PbSnTeS (Pmmm); HSE12s (remark: doubtful: it includes the strain energy of another functional's geometry); ΔH_mix relative to PbSnS2 (P4/mmm) and PbSnTe2 (P4/mmm) 70.92 meV/atom